Computed values

compound & space group & case & theory & remark & result \\
\hline
cubic elemental silicon & Fd$\bar{3}$m & under a constant hydrostatic pressure of 4 GPa, in tension along [100], other stresses relaxed, stress and strain counted from the hydrostatic state & HSE06 on r2SCAN geometries & on a coarse k-mesh that may miss the band edges & band gap (at r2SCAN's highest stress) 0.00 eV \\
Ge & Fd-3m & ordered alloy with Pb on 1 of 16 Ge sites, neutral Ge15Pb cell of symmetry F-43m, in tension along [111], other stresses relaxed & HSE06 on r2SCAN geometries & on a coarse k-mesh that may miss the band edges & band gap (from the highest filled to the lowest empty level, so zero if the guest adds carriers, at r2SCAN's highest stress) 0.00 eV \\